With r2SCAN, we obtain for Li3CrNp2Se6 (C2/m, #12) a net moment of 0.92 μB/atom.

With r2SCAN+rVV10, we obtain for ordered Cs0.75Li0.25I (Cmcm, #63) a mean Bader charge (Cs) of 0.81 e, a mean Bader charge (Li) of 0.90 e and a mean Bader charge (I) of -0.84 e.

Calculations on Gd2CI2 (P-3m1, #164) with r2SCAN+rVV10 yield a nearest neighbours (Gd–C) of 2.62 Å and a nearest neighbours (Gd–I) of 3.13 Å.

Calculations on KLu(SO4)2 (R-3, #148) with r2SCAN yield a hole mass (in the ab plane) of 6.2 m_e and a hole mass (along c) of 6.2 m_e.

With r2SCAN+U+rVV10, we obtain for Rb2CrBr4Cl2 (Cmme, #67) a mean Bader charge (Rb) of 0.87 e, a mean Bader charge (Cr) of 1.54 e, a mean Bader charge (Br) of -0.47 e and a mean Bader charge (Cl) of -0.70 e.

With r2SCAN, we obtain for Ca2NiRhGe2 (P-4m2, #115) an absorption of a small sphere in water (400 to 700 nm) of 20 μm²/μm³ and an absorption of a small sphere in water (700 to 1350 nm) of 8.7 μm²/μm³.

With r2SCAN, we obtain for La6CoIr2Pt (R3, #146) a wavelength (dip in reflectance) of 420 nm and a reflectance (dip in reflectance) of 45 %.

Calculations on LaNiPO (P4/nmm, #129) with r2SCAN yield a mean Bader charge (La) of 2.00 e, a mean Bader charge (Ni) of 0.10 e, a mean Bader charge (P) of -0.76 e and a mean Bader charge (O) of -1.34 e.

With GW (G0W0 from r2SCAN), we obtain for Ba3Mn2O8 (R-3m, #166) a calculated least direct gap of 3.38 eV, a calculated band gap with spin-orbit coupling of 3.35 eV, a quasiparticle weight at valence top of 0.73 and a quasiparticle weight at conduction bottom of 0.73.

Calculations on CrNi9Ga2 (P4/mmm, #123) with r2SCAN yield a plasma frequency of 2.36 eV, a rms Fermi velocity of 1.64 ×10⁵ m/s, a resistivity times mean free path of 17.6 ×10⁻¹⁶ Ω m², a lowest plasma frequency of 1.70 eV, a highest plasma frequency of 2.62 eV and a resistivity times mean free path along best axis of 14.2 ×10⁻¹⁶ Ω m².

With r2SCAN, we obtain for Zr2NbGa2 (P4/mbm, #127) a states at the Fermi level per eV per atom of its element (Zr 4d) of 0.80, a states at the Fermi level per eV per atom of its element (Nb 4d) of 1.50, a states at the Fermi level per eV per atom of its element (Ga 4s) of 0.005 and a states at the Fermi level per eV per atom of its element (Ga 4p) of 0.16.

Calculations on Fr5RbF6 (C2/m, #12) with r2SCAN yield a mean electron mass of 0.36 m_e.

Calculations on BiMgTaO5 (P21/c, #14) with r2SCAN yield a field gradient Vzz (Bi) of -61.1 ×10²¹ V/m², a field gradient's asymmetry (Bi) of 0.46, a quadrupole coupling size (Bi) of 623 MHz, a highest NQR line (Bi) of 102 MHz, a field gradient Vzz (Mg) of -0.91 ×10²¹ V/m² and a field gradient's asymmetry (Mg) of 0.87.

With r2SCAN+rVV10, we obtain for C18H15Cl3CoN2 (P-1) a mean Bader basin volume (N) of 12.8 Å³, a mean Bader basin volume (H) of 5.7 Å³, a mean Bader basin volume (Co) of 12.1 Å³, a mean Bader basin volume (C) of 10.5 Å³ and a mean Bader basin volume (Cl) of 32.7 Å³.

Calculations on Mg14ZnBi (Amm2, #38) with r2SCAN yield a mean Bader charge (Zn) of -1.71 e and a mean Bader charge (Bi) of -2.30 e.

Calculations on Ca2Au6Ga (P-3m1, #164) with r2SCAN yield a volume of 20.3 Å³/atom.

With r2SCAN, we obtain for MgIn5Sn2 (Pbam, #55) a volume of 25.6 Å³/atom.

Calculations on Ba2Sr3Ge4 (P21/c, #14) with r2SCAN yield a magnetisation of 0.064 T and a spin polarisation at Fermi level of -21 %.

Calculations on Cu4VCl6F (Cm) with HSE06 yield a calculated band gap of 1.07 eV.

With r2SCAN, we obtain for Mg3Pd12Pt (P4/mmm, #123) an energy of formation of -0.36 eV/atom.

With r2SCAN, we obtain for MnAu8In2 (Immm, #71) a mean Bader charge (Mn) of 1.09 e, a mean Bader charge (Au) of -0.35 e and a mean Bader charge (In) of 0.86 e.

Calculations on PdIrO4 (P2/m, #10) with r2SCAN yield a shear modulus of 94.0 GPa, a Young's modulus of 244 GPa, a Poisson ratio of 0.30, a density of 9.41 g/cm³, a hydrostatic bulk modulus of 197 GPa and a universal anisotropy index of 1.7.

Calculations on BaSr2LaPd (P4/mmm, #123) with r2SCAN yield a calculated band gap of 0.00 eV.

Calculations on La8CoNi2Ru (P2/m, #10) with r2SCAN yield a permittivity at 633 nm (ε1) of 1.2 and a permittivity at 633 nm (ε2) of 19.